DFT results

With HSE06 hybrid DFT, we obtain for Pb on the Sn site (site 3 of 3) in monoclinic Bi1 Se6 Sn5 (C2/m) (1 in 20) (remark: doubtful: it includes the strain energy of another functional's geometry) an energy of substitution of -0.41 eV.

Calculations on Zn on the Ga site (next to 3 As and 1 P) in orthorhombic As7 Ga3 In5 P1 (Pmm2) (1 in 6) with r²SCAN+SOC (remark: doubtful: it includes the strain energy of another functional's geometry) yield an energy of substitution of 0.65 eV.

Calculations on Sn on the Sb site (next to 2 Ga and 2 In) in monoclinic Ga4 In1 P2 Sb3 (Cm) (1 in 9) with r2SCAN meta-GGA yield an a-axis lattice constant of 7.230 angstrom, a b-axis lattice constant of 21.28 angstrom, a c lattice constant of 4.115 angstrom, a doped-site bond distance d_avg, averaged over the 4 nearest neighbours of 2.691 angstrom and a change in average atomic volume of -0.513 %.

With HSE06 hybrid DFT, we obtain for YCuPbS3 (Pnma) a theoretical largest E_g near the Fermi energy of 2.550 eV and a theoretical highest occupied to lowest unoccupied eigenvalue gap of 2.550 eV.